Simulation summary

We ran r²SCAN on HSE06 geometries on fluorine on the oxygen site (F$_{\mathrm{O}}$) in rutile TiO$_{2}$ (charge 0, spin 1/2, about Cs symmetry, nucleus: Ti with 6 O at 1.91 to 2.03 Å, 3.54 Å from the atom with the most spin) (remark: not checked against measurements) and found that its quadrupole coupling eQVzz/h of ⁴⁷Ti is -15.1 MHz.